{"formula": "gas-phase Ir(CO)⁺ production via e⁻ + Ir(CO)(NO) → Ir(CO)⁺ + NO + 2e⁻", "xc": "r2SCAN-D4//ωB97X-D3(BJ)", "remark": "not checked against measurements", "thermochemical threshold at 0 K [eV]": 11.76}
{"formula": "aqueous cleavage of the Si-O bond of Si(C2H5)(OH)2-OSiH3 (a cluster model of a low-k film or a silane's monolayer) by water (helped by H3PO4)", "case": "3 further explicit waters, etchant at 1 mol/L, associative path", "xc": "ωB97M-V/SMD//B3LYP-D4", "remark": "this method missed its lab check", "ΔG(separated reactants → reactant complex) at 25 °C [kJ mol⁻¹]": 19.9, "ΔG‡(TS1) vs. separated reactants (Si–O formation, 25 °C) [kJ mol⁻¹]": 74.6, "Gibbs energy of the addition intermediate at 25 °C measured from the isolated reactants [kJ mol⁻¹]": 72.5, "G(TS2) − ΣG(isolated reactants) for Si–O bond breaking with 2 H transfers at 25 °C [kJ mol⁻¹]": 100.3, "G(product complex) − G(separated reactants) at 25 °C [kJ mol⁻¹]": 48.1}
{"formula": "beta-Ga2O3", "sg": "C2/m", "case": "In on Ga's site next to interstitial Ga, charge +1, on the Ga site with 6 O at 1.94 to 2.07 Å", "xc": "r2SCAN", "2-atom average of the O net atomic charge (Bader) at 3.1 Å from the defect center [e]": -1.30, "Bader partial charge q on one oxygen atom lying 3.3 Å from the defect center [e]": -1.31, "Bader partial charge q on one oxygen atom lying 3.4 Å from the defect center [e]": -1.29, "Bader partial charge q on one gallium atom lying 3.4 Å from the defect center [e]": 1.90, "Bader partial charge q on one oxygen atom lying 3.6 Å from the defect center [e]": -1.31, "Bader partial charge q on one gallium atom lying 3.7 Å from the defect center [e]": 1.88}
{"formula": "GaN", "case": "Ni interstitial defect, charge +2, spin 1, about C3v symmetry, nucleus: N with 4 Ga at 2.01 to 2.06 Å and 1 Ni at 2.08 Å, 2.08 Å from the atom with the most spin, mean of 3 alike", "xc": "r2SCAN on HSE06 geometries", "e²Qq/h (¹⁴N) [MHz]": 0.89, "spin-up minus spin-down electron count in the atom's Voronoi cell [electrons]": 0.069}
{"formula": "Si", "case": "O–N complex (O(i)–N(Si)), charge 0, spin 1/2, about C1 symmetry, nucleus: Si with 3 Si at 2.32 to 2.33 Å, with the most spin", "xc": "r2SCAN on HSE06 geometries", "remark": "the isotropic part lacks core polarization", "isotropic HFCC of ²⁹Si [MHz]": -275, "²⁹Si anisotropic hyperfine parameter b (with A∥ = a + 2b) [MHz]": -61.7}
{"formula": "gallium zinc oxide (amorphous, 1 Ga per 1 Zn)", "case": "O vacancy (charge +1; the missing O was bonded to 2 Ga and 1 Zn; nearest metals Ga at 1.6 Å, Zn at 2.6 Å, Ga at 2.7 Å, Ga at 3.1 Å and Zn at 3.2 Å)", "xc": "HSE06 on r2SCAN geometries", "remark": "not checked against measurements; a learned potential made the glass; this form is never the stable one in HSE06", "standard deviation σ of the entire In, Ga and H hyperfine pattern in ESR [mT]": 173.3, "standard deviation of the full EPR spectrum due to In, Ga and H hyperfine splittings excluding the largest-contributing nucleus [mT]": 3.9, "spin delocalization (participation ratio, fraction of the ~160-atom cell)": 0.021}
{"formula": "CH3* on Mo(110)", "xc": "detailed balance with unit sticking on r2SCAN+rVV10//rev-vdW-DF2", "remark": "the same calculation in rev-vdW-DF2 missed its lab check on binding energies", "base-10 logarithm of the desorption rate constant in s⁻¹ at 200 °C": -10.8, "base-10 logarithm of the desorption rate constant in s⁻¹ at 300 °C": -6.0, "base-10 logarithm of the desorption rate constant in s⁻¹ at 400 °C": -2.7}
{"formula": "non-crystalline Al2O3 carrying 7.2 fluorine atoms per nm² of surface", "case": "surface Al atom (bonded to F and 4 O, and to O of the adsorbate; 1.8 Å below the adsorbate-free surface's top heavy atom) beside intact adsorbed CoCp(CO)2, coverage 0.90 per nm²", "xc": "PBEsol ΔSCF on r2SCAN+rVV10 geometries", "remark": "its lab check passed, but had no case like this; one small patch, and a learned potential made the glass; the surface is metastable, as it has a lower form; its calibration, in a metal, may not carry over; a bond of the surface opens", "Al 2p3/2 XPS binding energy referred to the vacuum level of the surface before adsorption and calibrated to a single measured peak [eV]": 81.46}
{"formula": "bare W(110)", "case": "reaction Hf(MeCp)2Me2 → C14H19Hf* + H* (by C-H scission; Hf(MeCp)2Me2 = dimethylbis(methylcyclopentadienyl)hafnium) at a full inhibitor layer of aniline (bound by aniline → C6H6N* + ½ H2; 2.0 per nm²), 1.48 nm² cell, gas at 10 Pa", "xc": "transition-state theory on r2SCAN+rVV10", "remark": "not checked against measurements; an unconfirmed saddle; with estimated vibrations", "Arrhenius activation energy at 250 °C, relative to the adsorbed state [eV]": 0.52, "log₁₀ of the Arrhenius prefactor for the surface reaction starting from the adsorbed state, in s⁻¹, at 250 °C": 11.3, "log k (base 10, k in s⁻¹) for the surface reaction from the adsorbed state at 250 °C": 6.3, "log10(k_rev/s⁻¹) at 250 °C": 1.3, "log10 of the reaction probability per impingement at T = 250 °C": -2.3}
{"formula": "amorphous form of In2O3", "case": "In atom (bonded to 5 O; 3.35 Å from the defect) at an O vacancy holding two H (charge 0; as two H on metals; the missing O was bonded to 4 In; nearest metals In at 2.0 Å, In at 2.1 Å, In at 2.9 Å, In at 3.2 Å and In at 3.6 Å)", "xc": "r2SCAN", "remark": "such values missed their lab check, which had only other elements; a learned potential made the glass; the structure isn't a minimum in HSE06", "C_Q(¹¹⁵In) [MHz]": 241, "asymmetry parameter of the nuclear quadrupole interaction": 0.42}
{"formula": "Pt(111) with 3.7×10¹⁴ cm⁻² F adsorbed on the terrace", "case": "etch step *PtF + *F → PtF2(g) (the Pt is an adatom, and takes F from the terrace), 1.07 nm² cell", "xc": "RPBE//r2SCAN+rVV10", "remark": "not checked against measurements; its electronic state is in doubt; the open-shell product is less sure; the product is barely a minimum", "desorption energy (E_des) of the gas-phase product [eV]": 1.18}
{"formula": "m-ZrO2", "case": "O–O complex (O(i)–O(i)), charge +1, spin 1/2, about C1 symmetry, nucleus: O with 1 O at 1.36 Å and 3 Zr at 2.22 to 2.83 Å, part of the defect and with the most spin", "xc": "HSE06", "smallest-magnitude principal value of the ¹⁷O hyperfine tensor [MHz]": 57.5, "¹⁷O principal hyperfine coupling constant (middle by magnitude) [MHz]": 59.3, "oxygen-17 hyperfine interaction tensor eigenvalue farthest from zero [MHz]": -259, "core spin-polarisation contribution to A_iso(¹⁷O) [MHz]": 91.4}
{"formula": "an isolated pair of neutral Br and Lu atoms", "case": "lowest electronic state found, head-on collision, by centre-of-mass energy", "xc": "scalar-relativistic MP2", "remark": "not checked against measurements", "minimum interatomic separation R_min in a collision at 1 eV [Å]": 1.853, "minimum interatomic separation R_min in a collision at 3 eV [Å]": 1.792, "minimum interatomic separation R_min in a collision at 10 eV [Å]": 1.647, "minimum interatomic separation R_min in a collision at 30 eV [Å]": 1.437, "minimum interatomic separation R_min in a collision at 300 eV [Å]": 0.911, "minimum interatomic separation R_min in a collision at 1000 eV [Å]": 0.673}
{"formula": "indium zinc oxide (amorphous, 1 In per 3 Zn)", "case": "Zn atom (bonded to 4 O; 3.74 Å from the defect) at interstitial H (charge -1; as H on metal; nearest metals Zn at 1.6 Å, Zn at 1.7 Å, In at 2.7 Å, Zn at 2.7 Å and In at 2.8 Å)", "xc": "r2SCAN", "remark": "not checked against measurements; a learned potential made the glass; usually not the lowest form at this charge; without the cell's charged background, about 0.2 eV higher per unit of positive charge; with the core hole its sign may differ", "Zn 1s BE shift (initial state only) vs. mean Zn BE of the defect-free film [eV]": -0.22, "initial-state Zn 1s core-level binding energy shift relative to the same atom in the defect-free structure [eV]": 0.04}
{"formula": "(0001) surface of wurtzite CoO bearing 5.7 bridging OH groups per square nanometre, representing cobalt native oxide", "case": "reaction OH* + BuSH → SBu* + H2O (BuSH = butanethiol), 1.40 nm² cell", "xc": "r2SCAN+rVV10", "remark": "this method missed its lab check on barriers; includes a rearrangement of the surface", "activation barrier from the adsorbed state [eV]": 0.10}
{"formula": "Ru", "sg": "No. 194", "case": "under a constant hydrostatic pressure of 4 GPa, in tension along [0001], other stresses relaxed, stress and strain counted from the hydrostatic state", "xc": "r2SCAN", "remark": "past the first instability in r2SCAN", "volumetric strain at a tensile strain of 10% [%]": 6.2, "volumetric strain at a tensile strain of 12.5% [%]": 8.0, "volumetric strain at a tensile strain of 15% [%]": 9.4, "volumetric strain at a tensile strain of 17.5% [%]": 10.9, "volumetric strain at a tensile strain of 20% [%]": 12.2, "volumetric strain at a tensile strain of 22.5% [%]": 13.6}
{"formula": "amorphous form of InGaZnO4", "case": "Ga atom (neighbours O at 1.81, 1.84 and 1.87 Å; nearest metal Ga at 2.87 Å; 1.84 Å from the defect) with the most spin in its sphere at an O vacancy (charge +1; the missing O was bonded to 1 In, 2 Ga and 1 Zn; nearest metals Ga at 1.8 Å, Zn at 2.1 Å, In at 2.3 Å, Ga at 2.3 Å and Ga at 3.4 Å)", "xc": "r2SCAN", "remark": "a learned potential made the glass; it may ionize in a larger cell; this form is never the stable one in HSE06", "s-orbital spin population in the atom's PAW sphere [electrons]": 0.081, "atomic p spin population (PAW sphere) [electrons]": 0.079, "d-projected spin population within the atomic PAW sphere [electrons]": 0.008}
{"formula": "vapor-phase elimination of atomic Br from NbBr3 to give NbBr2", "xc": "r2SCAN-D4//ωB97X-D3(BJ)", "remark": "not checked against measurements", "bond dissociation energy at 0 K [eV]": 3.78}
{"formula": "single Zn adatom on a pseudomorphic Zn monolayer on Cu(100)", "xc": "r2SCAN+rVV10", "remark": "the added element's arrangement is assumed", "shortest adatom–Zn bond length at the saddle point of the hop with the lowest activation energy [Å]": 2.50, "vertical distance above the clean surface's outermost atom at the saddle of the minimum-barrier hop [Å]": 2.11, "net atomic charge from Bader analysis at the saddle of the easiest hop [e]": 0.07, "size of the adatom's Hirshfeld spin moment at the activated state of the easiest hop [μ_B]": 0.00}
{"formula": "gaseous NbCl5(CO)", "case": "name: carbonylpentachloroniobium", "xc": "binary-encounter-Bethe (BEB) theory on Hartree-Fock orbitals with an ωB97M-V threshold", "remark": "not checked against measurements; Hartree-Fock's electronic state may differ from DFT's", "electron-impact ionization rate constant (Maxwellian EEDF, Te = 2 eV) [m³/s]": 2.4e-16, "electron-impact ionization rate constant (Maxwellian EEDF, Te = 3 eV) [m³/s]": 2.6e-15, "electron-impact ionization rate constant (Maxwellian EEDF, Te = 5 eV) [m³/s]": 2.2e-14, "electron-impact ionization rate constant (Maxwellian EEDF, Te = 10 eV) [m³/s]": 1.3e-13}
{"formula": "HfO2", "sg": "No. 29", "case": "vacancy–vacancy complex (Vac(O)–Vac(O)), in its lowest form at each charge", "xc": "DD-r2SCAN", "remark": "not checked against measurements", "relaxation volume (charge state -2, electron reservoir at the VBM) [Å3]": 0.0, "relaxation volume in charge state -2 with the Fermi level at the conduction band minimum [Å3]": -3.6, "dE_f/dε_∥ ((001) biaxial strain, tension positive, charge state -2, EF = E_VBM) [meV/%]": 54, "formation energy change per unit tensile strain under [100] uniaxial stress, q = -2, EF at the valence band maximum [meV/%]": 92}
{"formula": "gas-phase ion-pair formation e⁻ + SiH(vinyl) → SiH⁺ + C2H3⁻ + e⁻", "xc": "CCSD(T)//ωB97X-D3(BJ)", "remark": "not checked against measurements", "thermochemical threshold at 0 K [eV]": 10.85}
{"formula": "Sb single atom + V_S(top) in free-standing 1T-HfS2 monolayer", "case": "where it lands from below", "xc": "r2SCAN+rVV10", "remark": "this method missed its lab check", "out-of-plane position relative to the sheet centre plane [Å]": -3.24}
{"formula": "orthorhombic antipolar Hf0.5Zr0.5O2 (space group No. 61, Pbca) containing calcium on 6.25% and niobium on 12.5% of its cation sites", "case": "stress-free, one quasi-random Hf13Zr13Nb4Ca2O64 cell", "xc": "HSE06 on r2SCAN+rVV10 geometries", "remark": "not checked against measurements", "offset of the highest occupied level from that of the polar Pca2_1 phase, aligned at the anions [eV]": 0.11, "CBO with respect to the polar Pca21 phase, aligned at the anions [eV]": -0.11}